DFT results

Q: What does PBE give for the neutral point defect V<sub>Si</sub> in PbSiGe<sub>2</sub> (#156) (36-atom cell, μ<sub>i</sub> = μ<sub>i</sub>(pure element))?
A: The E<sub>form</sub> is -0.04 eV.

Task: estimate the PBE result for Li<sub>2</sub>Sb<sub>2</sub>SeS<sub>3</sub> (#6).
Answer: highest Γ-point phonon frequency of the simulation cell 331.6 cm⁻¹